First-principles data

SCAN gives Cu2Sc (I4/mmm) a unit-cell edge length a of 3.262 Å and a lattice parameter c of 8.271 Å.

When Y2O3 (Ia-3) is measured, the formation enthalpy is -1906 kJ/mol (298 K). B3LYP gives cubic Y2O3 (Ia-3) an E_f of -4.0 eV/atom.